[DFT (LDA)] Heusler Rh2CuSn: density of states N(E) averaged over approximately E_F ± 0.2 eV = 0.401 states/eV per atom, average band velocity magnitude at E_F = 5.102 10⁵ m/s
[BLYP] Hf2Ti2CN3 (P4mm): density of states N(E) averaged over approximately E_F ± 0.2 eV = 0.325 states/eV per atom
[DFT (PBEsol)] AgAu2Al (P63/mmc, hexagonal) (remark: without LO-TO splitting): highest-frequency Γ mode without LO–TO splitting = 279 cm-1
[hybrid DFT (HSE06)] RbCrS2 (R3m, rhombohedral) (remark: without LO-TO splitting): highest-frequency Γ mode without LO–TO splitting = 347 cm-1
[DFT (r2SCAN)] GaPSSe3 (P1, triclinic): formation enthalpy = -0.40 eV per atom
[DFT (r2SCAN)] MgSn5 (P-62m, hexagonal): lowest Γ-point phonon frequency excluding acoustic modes (imaginary reported as negative) = 17.52 cm-1
[TPSS] NbNiAl (F-43m): cell volume per atom = 15.8 Å3/atom
[DFT (r2SCAN)] Ru3Ni (Pmm2, orthorhombic): density of states N(E) averaged over approximately E_F ± 0.2 eV = 0.974 states/eV per atom, average band velocity magnitude at E_F = 3.672 10⁵ m/s, free-carrier plasma energy averaged over all directions = 5.985 eV, ρ_0λ averaged over transport directions = 6.380 10⁻¹⁶ Ω m²
[DFT (PBEsol)] GaAl3N3As (Cm, monoclinic), under an applied pressure of 6 GPa: lowest Γ-point phonon frequency excluding acoustic modes (imaginary reported as negative) = 94.07 cm-1
[DFT (r2SCAN)] Ti6In2C (P4/mmm, tetragonal): density of states N(E) averaged over approximately E_F ± 0.2 eV = 1.067 states/eV per atom
[hybrid DFT (HSE06)] ordered In0.25Ga0.25Al0.5N (P-42m, tetragonal), (110) biaxial strain, ε = +2.4%: theoretical lowest direct bandgap = 2.735 eV
[DFT (PBEsol)] Ga2Al4Sb3As3 (Pmm2, orthorhombic): bulk modulus K = 61 GPa
[DFT (r2SCAN)] Na4H4TeS3 (P1, triclinic): hole effective mass m_h* harmonically averaged over directions = 1.112 m_e, G_Hill = 10.27 GPa, Young's modulus (Voigt–Reuss–Hill average) = 26.63 GPa, Poisson's ratio (Voigt–Reuss–Hill average) = 0.297, longitudinal sound velocity v_l (polycrystalline) = 3.832 km/s
[r²SCAN-L] TaPd6Al (P4/mmm, tetragonal): formation enthalpy = -0.54 eV per atom
[DFT (PBEsol)] ordered Cd0.75Zn0.25Se0.75Te0.25 (Pm, monoclinic), (010) biaxial strain, ε = -2.4%: strain energy = 7.304 meV/atom, mean in-plane stress (negative in compression) = -1.673 GPa
[BEEF-vdW] LiIBr2 (P63/mmc) (remark: without LO-TO splitting): highest-frequency Γ mode without LO–TO splitting = 408 cm-1